When rhombohedral magnesium fluorozirconate [R-3] is calculated with HSE06 (remark: without LO-TO splitting), the highest Γ-point phonon frequency is 656 1/cm. When monoclinic AlBiPAs [Cc] is calculated with HSE06, the volume is 25.1 Å^3/atom. When purple plague (gold dialuminide) [Fm-3m] (+1.2% isotropic strain within the (001) plane) is calculated with PBEsol, the lowest zone-centre optic mode frequency (negative when imaginary) is 221.6 1/cm. When L12 Ir3Ti [Pm-3m] (-1% isotropic strain within the (001) plane) is calculated with PBEsol, the density of states N(E) averaged over approximately EF ± 0.2 eV is 0.645 states/eV per atom, the average Fermi velocity is 5.037 10⁵ m/s, the strain energy Es is 4.312 meV/atom and the mean in-plane normal stress in the tension-positive convention is -4.888 GPa. We ran PBEsol on vacancy-ordered double perovskite Cs2HfBr6 [Fm-3m] (started as I4/m) and found that its volume is 34.8 Å^3/atom. When monoclinic Pd2Pt2Te6SeS [Cm] is calculated with revTPSS, the density of states N(E) averaged over approximately EF ± 0.4 eV is 0.439 states/eV per atom. When orthorhombic TiAgCuFr2Te4 [C222] is calculated with r2SCAN+D3(BJ), the volume is 34.6 Å^3/atom. We ran PBEsol on trigonal Bi2SrO6 [P-31m] (+3% isotropic strain within the (10-10) plane) and found that its strain energy Es is 10.12 meV/atom and its mean in-plane normal stress in the tension-positive convention is 3.292 GPa. When trigonal MoTa2Se4Te2 [P3m1] (-3.6% uniaxial strain parallel to [11-20]) is calculated with rVV10, the volume is 24.2 Å^3/atom. We ran r2SCAN on monoclinic ZnMo [P21/m] and found that its E_form is 0.05 eV atom⁻¹. We ran PET-OMAD-S (machine-learned potential) on tetragonal GaInCuAgTe4 [I-4] and found that its lowest zone-centre optic mode frequency (negative when imaginary) is 37.67 1/cm. When monoclinic Bi2S2Te [C2/m] (+0.75% uniaxial strain parallel to [100]) is calculated with HSE06+D3(BJ), the volume is 27.2 Å^3/atom.